Calculated properties

r²SCAN+D3(BJ) gives C6H2F4 (P2_1/c) (at 8 GPa) a min. optical phonon freq. at Γ (imag. as negative) of 73.06 1/cm.

PET-OMat-S (machine-learned potential) gives CoNiGe2Si2 (R3m) a min. optical phonon freq. at Γ (imag. as negative) of 83.27 1/cm.

GGA-PBEsol gives Ca3CoC4 (C2/m) a min. optical phonon freq. at Γ (imag. as negative) of 79.62 1/cm.

GGA-PBEsol predicts that RbSbF4 (C2) has a min. optical phonon freq. at Γ (imag. as negative) of 60.81 1/cm, a mean electronic dielectric constant ε∞ of 2.448 and a n∞ (orientational average) of 1.565.

GGA-PBEsol gives Ag2Au5 (R-3m) a min. optical phonon freq. at Γ (imag. as negative) of 24.37 1/cm.

PET-OMat-S (machine-learned potential) gives Hf2ZrN2 (R3m) a min. optical phonon freq. at Γ (imag. as negative) of 93.66 1/cm.

PET-MAD-S 1.6 (machine-learned potential) predicts that AlB2N2As (P3m1) has a min. optical phonon freq. at Γ (imag. as negative) of 168.3 1/cm.

MACE-MPA-0 (machine-learned potential) predicts that Ru5Pt2Ni (R-3m) has a min. optical phonon freq. at Γ (imag. as negative) of -32.45 1/cm.